{"compound": "Pt", "space_group": "Fm-3m", "system": "in tension along [100], other stresses relaxed", "method": "DFT (r2SCAN)", "remark": "a lower, probably false magnetic state was set aside; past the first instability in r2SCAN", "shortest Pt–Pt bond length at peak stress among bonds present in the unstrained crystal [Å]": 2.6, "longest Pt–Pt bond length at peak stress (bonds as defined in the unstrained crystal) [Å]": 3.15}